At the HSE06+D3(BJ) level, C$_{14}$H$_{12}$N$_2$O$_4$ (P$\bar{1}$) (at 3 GPa) (remark: doubtful) shows a hole mass (harmonic mean over directions) of 4.064 m_e.
At the DFT-PBEsol level, Na4ZnP2 (R-3m) shows a hole mass (harmonic mean over directions) of 0.816 m_e.
At the rVV10 level, CH3Cl3Sn (Pnma) (at 1 GPa) (remark: doubtful) shows a hole mass (harmonic mean over directions) of 1.280 m_e.
According to HSE06+D3, tungsten hexachloride (WCl$_6$) (R$\bar{3}$) (at 1.5 GPa) (remark: doubtful) has a hole mass (harmonic mean over directions) of 1.244 m_e.
At the DFT-PBEsol level, lutetium pyrosilicate (Lu$_2$Si$_2$O$_7$) (C2/m) (at 4.5 GPa) shows a hole mass (harmonic mean over directions) of 2.570 m_e.
According to DFT-PBEsol, Cd$_4$SSe$_2$Te (Amm2) (at 8 GPa) (remark: doubtful: the gap is so narrow that the bands may be inverted) has a hole mass (harmonic mean over directions) of 0.172 m_e.
According to DFT (LDA), C10H6Tl2F4N4 (C2/m) (at 3 GPa) (remark: doubtful) has a hole mass (harmonic mean over directions) of 2.083 m_e.
At the DFT-PBEsol level, LiCaLuF$_6$ (P3) (+1.6% axial strain along [1$\bar{1}$00] at fixed cross-section) (remark: doubtful) shows a hole mass (harmonic mean over directions) of 9.006 m_e.